DFT results

- tetragonal PbSnAcKSe4 in #119: DFT (PBEsol) volume 29.6 Å³ per atom
- hexagonal ZnMgO2 in #186, under 9 GPa: HSE06 hybrid DFT calculated band gap 3.61 eV; vs experiment: Mg0.5Zn0.5O (alloy): band gap = 4.5 eV (film, metastable solid solution)